compound; case; theory; remark; shift of the vacuum level from the unmodified surface (against the potential deep in the slab) [eV]
restructured a-Al2O3 with F after substituting 2 F for each of 5.4 O atoms per nm²; surface unit cell of 1.11 nm²; HSE06//r²SCAN+rVV10; "a rebuilt layer, which a real surface needn't reach; one patch of a glass that a learned potential made"; -0.19